Simulation summary

r2SCAN gives TaMoIr10 (C2/m) a lowest ω_opt(Γ) (< 0 if imaginary) of 95.58 cm⁻¹. PBEsol gives Be2 Hg4 Se5 Te1 (#8) (-3% biaxial strain in the (001) plane) a lowest ω_opt(Γ) (< 0 if imaginary) of 24.82 cm⁻¹. HSE06 gives the copper platinum boride CuPtB2 (#119) (at 4.5 GPa) a calculated bandgap energy of 0.00 eV. PBEsol predicts that zinc blende cadmium selenide (#216) (-1.5% uniaxial strain along [110]) (remark: without LO-TO splitting) has a maximum zone-center phonon frequency (no LO-TO splitting) of 170 cm⁻¹. Measurements on unstrained CdSe (zincblende, F-43m) find a zone-centre TO phonon of 169 cm⁻¹ (300 K).